First-principles data

| crystal | case | functional | remark | result |
|---|---|---|---|---|
| the reaction Al(CH3CH(CH2)CH3)(acac)* → Al(CH3CH(CH2)CH3)* + acac* on Al/Cu-terminated θ-CuAl2(101) | acac: acetylacetonate | RPBE//rev-vdW-DF2 | - | activation barrier from the adsorbed reactant 1.01 eV |
| O-covered Ag(100) at a coverage of 12.0 O atoms/nm², starting from the clean surface | reaction H2O(g) → O(surface) + H2(g), cell area 1.33 nm² | r²SCAN+rVV10 | this method missed its lab check; a rebuilt layer, which a real surface needn't reach | mean reaction energy (from zero up to this coverage) 1.86 eV |
| gaseous Rh(CO)3(NO) | name: tricarbonyl(nitrosyl)rhodium | binary-encounter-Bethe (BEB) theory on G0W0 levels//ωB97X-D3(BJ) | not checked against measurements | electron-impact ionization rate coefficient (Maxwellian electrons, kT = 2 eV) 5.8e-16 m³/s; electron-impact ionization rate coefficient (Maxwellian electrons, kT = 3 eV) 3.9e-15 m³/s; electron-impact ionization rate coefficient (Maxwellian electrons, kT = 5 eV) 2.2e-14 m³/s; electron-impact ionization rate coefficient (Maxwellian electrons, kT = 10 eV) 1.1e-13 m³/s |
| sapphire (Al<sub>2</sub>O<sub>3</sub>) | (F<sub>O</sub>–Y<sub>Al</sub>) defect complex, charge -1, atom: F with 1 Al at 1.72 Å and 1 Y at 2.14 Å, part of the defect | HSE06 ΔSCF on r²SCAN geometries | such values missed their lab check, which had only other elements | core-level F 1s binding-energy shift (relative to F on O's site at charge +1) -3.62 eV |
| amorphous ZnSnO<sub>3</sub> network | reaction Zn-O + NH3 → Zn-NH2 + H-O of one molecule with one Zn-O bond, for cleavage of an individual 1.92 Å Zn–O bond chosen for a low-lying transition state, target Zn bearing 4 O, departing O shared by 2 Zn and 1 Sn at 123° and 125° to that bond | transition-state theory on r²SCAN+rVV10 | not checked against measurements; a learned potential made the glass; other bonds change too; includes the molecule's move from another atom, where it may react more easily; rough, as the saddle's unstable mode wasn't resolved; the attacked bond doesn't fully break; no tunnelling or back reaction | log10 of the prefactor in s⁻¹ (including the zero-point term, 25 °C) 13.7; log10 of the prefactor in s⁻¹ (including the zero-point term, 400 °C) 13.3; log10 of the prefactor in s⁻¹ (including the zero-point term, 900 °C) 13.3 |
| bare amorphous HfO2 | etch step CH3F(g) → CH3 (on 1 O) + F (on 1 Hf), with the surface's O-Hf formed, and Hf-O parted (CH3F breaking its C-F bond), 1.19 nm² cell | RPBE//r²SCAN+rVV10 | not checked against measurements; one patch of a glass that a learned potential made | activation barrier (from the adsorbed state) 1.40 eV; transition-state energy (relative to the separated reactants) 1.04 eV; reverse barrier 2.10 eV |
| (111) facet of In<sub>2</sub>O<sub>3</sub> in the bixbyite structure, hydroxylated to 3.4 bridging OH per nm² | C atom (in C2H3O2; bonded to 2 O and C) of the adsorbed product of the step OH* + AcOH → OAc* + H2O, coverage 0.56 × 10¹⁴ cm⁻² | r²SCAN on r²SCAN+rVV10 geometries | the product may have lower forms; less sure, as electrons probably drifted into a level that the hole pulls down | Bader charge of C (with the core hole, counting its charge) 0.48 e; adsorbate's gain of Bader electrons with the core hole (which overstates the charge transfer) 0.28 |
| wurtzite AlN | (Ge<sub>Al</sub>–v<sub>N</sub>) defect complex, spin magnetic moments of 1 and 0 μB in charge states +1 and 0, respectively | DD-r²SCAN | such values missed their lab check | emission width at 0 K (electron capture at charge +1) 0.53 eV; emission width at 0 K (hole capture at charge 0) 0.52 eV |
| amorphous SiO<sub>2</sub> with a monoclinic HfO<sub>2</sub>(001) overlayer | O atom (bonded to 4 Hf at 2.11 to 2.19 Å; 3.1 Å from the defect's centre; 2.7 Å into the monoclinic HfO2 from the interface) at an O vacancy (charge -2; 3.5 Å into the monoclinic HfO2 from the interface) in a stack | PBEsol ΔSCF on HSE06 geometries | atoms' shifts narrowly missed their lab check; one small model of the interface | core-level O 1s binding-energy shift (relative to the mean line inside the monoclinic HfO2 without the defect) -0.05 eV; initial-state part of the O 1s shift (relative to the mean line inside the monoclinic HfO2 without the defect) -0.05 eV; final-state (screening) part of the O 1s shift (relative to the mean line inside the monoclinic HfO2 without the defect) 0.00 eV |
| O-covered Pd(111) at a coverage of 22.9 O atoms/nm², starting from the clean surface | reaction 1/2 O2(g) → O(surface), cell area 0.79 nm² | rev-vdW-DF2//r²SCAN+rVV10 | r2SCAN+rVV10 missed its lab check; a rebuilt layer, which a real surface needn't reach; its electronic state is in doubt; r2SCAN+rVV10's magnetism here may be an artefact | mean reaction energy (from zero up to this coverage) -0.79 eV; mean reaction energy (from 15.3 per nm² up to this coverage) -0.70 eV |
| solution-phase reaction H<sub>2</sub>O<sub>2</sub> + Sc(OH)<sub>2</sub>(NHScCl<sub>2</sub>(H<sub>2</sub>O))(H<sub>2</sub>O) → ScCl<sub>2</sub>(OOH)(H<sub>2</sub>O) + Sc(OH)<sub>2</sub>(NH<sub>2</sub>)(H<sub>2</sub>O) (H2O solvent) | in pure water, 1 M undissociated molecules, continuum solvation only | DLPNO-CCSD(T)/CBS//B3LYP-D4 plus ωB97M-V/SMD solvation | checked against only a few measurements | Gibbs energy of reaction at 25 °C -61.8 kJ/mol |
| GaN(0001) with 75 % F coverage relative to top-layer Ga | ligand transfer F* + AlCl(CH3)2 → CH3* + AlFCl(CH3), which hands CH3 to a top Ga atom (originally bonded to 3 N and 3 F), cell area 1.40 nm² | r²SCAN+rVV10 | the polar slab has an unscreened field | zero-point correction to the transition-state energy (relative to the separated reactants) 0.09 eV |